DFT results

Crystal & Symmetry & Case & Functional & Remark & Result & experimental value \\
\hline
InVTe4 & P-6m2 & - & r2SCAN meta-GGA & - & magnetization M 0.30 Bohr magnetons per atom & - \\
MoS2 & - & ultrathin sheet, -2% uniaxial strain along the shortest lattice vector & REBO (force field) & - & softest optical mode frequency at q = 0 (negative if unstable) 282.1 cm^-1 & - \\
Ca3Al2N4 & C2/c, monoclinic & -2% [001] uniaxial strain & DFT (PBE) & - & lattice constant a 10.69 Å; unit-cell edge length b 8.327 Å; lattice parameter c 5.432 Å; ρ 3.165 g/cm3; mean nearest-neighbor separation 2.088 Å; minimum first-shell coordination distance d_min of Al 1.893 Å & unstrained Ca3Al2N4 (monoclinic, first polymorph): density = 3.097 g/cm³ (single crystal, calculated from X-ray cell) \\
Hf3ZrCN3 & R3m & +1% uniaxial strain along [0001] & DFT-LDA & - & density of states within about 0.2 eV of the Fermi energy 0.274 states/eV per atom; strain energy 1.412 meV atom⁻¹; uniaxial stress σ (positive in tension) 3.890 GPa & - \\
alpha-Hg2MoO4 & C2/c, monoclinic & - & rev-vdW-DF2 & - & computed bandgap energy 1.56 eV & - \\
HfSi2 & Fddd, orthorhombic & - & PET-MAD-S 1.6 (machine-learned potential) & - & softest optical mode frequency at q = 0 (negative if unstable) 127.7 cm^-1 & - \\
WMo2Si6 & C222, orthorhombic & -1.5% [010] uniaxial strain & PET-OMAD-S (machine-learned potential) & - & softest optical mode frequency at q = 0 (negative if unstable) 162.0 cm^-1 & - \\
CsFeTe2 & C2/c, monoclinic & - & PET-OMat-S (machine-learned potential) & - & softest optical mode frequency at q = 0 (negative if unstable) 31.52 cm^-1 & - \\
NbW2 & I4/mmm, tetragonal & - & DFT (PBE) & - & elastic stiffness constant C13 168.3 GPa; elastic stiffness constant C33 420.4 GPa; elastic stiffness constant C44 104.2 GPa; νH 0.306; aggregate compressional wave velocity VP 5.173 km/s; shear sound speed (polycrystalline) 2.737 km/s & - \\
ordered Mo0.5W0.5S2 & P-6m2, hexagonal & - & rev-vdW-DF2 & - & mean atomic volume 17.9 Å^3/atom & - \\
GaAl3O6 & R-3 & - & DFT (PBE) & - & ΔE relative to the R3 configuration 3.410 meV atom⁻¹ & - \\
WTe2 & - & ultrathin sheet & PET-OMAD-S (machine-learned potential) & - & softest optical mode frequency at q = 0 (negative if unstable) 119.0 cm^-1 & - \\
Cr3BTeO9 & P63, hexagonal & - & r2SCAN meta-GGA & - & max. atomic spin moment ms 2.910 Bohr magnetons & - \\
PtNi3Si4 & Pm, monoclinic & 5 GPa & DFT-LDA & - & computed bandgap energy 0.00 eV & - \\
InGaSSe & - & ultrathin sheet & HSEsol & - & conduction band minimum below the vacuum level 4.47 eV & - \\
AlZn & P4/mmm & - & DFT (PBE) & without LO-TO splitting & highest-frequency Γ mode without LO–TO splitting 185 cm^-1 & - \\
Ba2ScNbO6 & P4/mmm, tetragonal & - & GLLB-SC & doubtful & orientationally averaged effective hole mass (harmonic average) 1.933 m_0 & - \\
TiS2 & P-3m1, trigonal & fixed HfS2 cell & HSEsol & - & computed bandgap energy 0.90 eV & unstrained TiS2 (C6, P-3m1): optical gap = 0.7 eV (298 K, Ti1+xS2, x near 0) \\
RuCo5 & P-3m1, trigonal & (0001) biaxial strain, ε = -2.4% & DFT (PBE) & - & magnetization M 1.30 Bohr magnetons per atom & - \\
CdZnNbVO7 & P1 & -1% biaxial strain in the (001) plane & r²SCAN+rVV10 & doubtful & electron effective mass m* 1.97 m_0 & - \\
GeTe & - & ultrathin sheet & HSE06@PBE & - & conduction band minimum below the vacuum level 3.21 eV & - \\
Ag2CoO2 & R-3m, rhombohedral & - & DFT (PBE) & - & magnetization M 0.04 Bohr magnetons per atom & - \\
CdAl2O4 & I-4, tetragonal & 4 GPa & SevenNet-l3i5 (machine-learned potential) & - & mean atomic volume 13.3 Å^3/atom & - \\
Rh2O3(III)-type In2O3 & - & strained +2.25% in shear between [100] and [001] & MACE-MPA-0 (machine-learned potential) & - & strain energy 1.448 meV atom⁻¹; shear stress 1.585 GPa & - \\
AlBNP & P3m1 & - & DFT (PBE) & - & ρ 2.953 g/cm3; mean nearest-neighbor separation 1.777 Å; lattice constant a 3.175 Å; lattice parameter c 5.333 Å; avg. NN distance at the Al site (3 neighbors) 1.917 Å & - \\
AlOCl & Pmmn, orthorhombic & +2% [100] uniaxial strain & GW (G0W0 from PBE) & - & computed bandgap energy 8.53 eV & - \\
NaBiSeTe & P3m1, trigonal & - & HSE06@PBE & - & computed Eg (direct) 1.657 eV & - \\
LuMn4Al8 & I4/mmm, tetragonal & strained +1.2% in shear between [110] and [001] & WC & - & computed bandgap energy 0.00 eV & - \\
TiNbCo4 & F-43m & +1.5% biaxial strain in the (110) plane & DFT (PBEsol) & - & mean atomic volume 12.2 Å^3/atom & - \\
Mo2V2S7Se & Pm, monoclinic & -3% strain along [001], no Poisson relaxation & PBE+D3(BJ) & - & computed bandgap energy 0.00 eV & - \\
6H-SiC & P63mc, hexagonal & initial space group P63mc, form 1 & GFN1-xTB (tight binding) & - & computed bandgap energy 2.27 eV & band gap = 2.86 eV (α (mainly 6H), 298 K) \\
B31 NiSi & - & (001) biaxial strain, ε = +1% & rev-vdW-DF2 & - & density of states within about 0.2 eV of the Fermi energy 0.256 states/eV per atom & - \\